Calculations on HfCoNi2Si4 (Pm) (-2% uniaxial strain along [100]) with DFT (PBEsol) yield a DOS near EF (about ±0.2 eV) of 0.503 states/eV per atom, an energy relative to the unstrained structure of 1.687 meV per atom and a uniaxial stress (tension positive) of -1.795 GPa.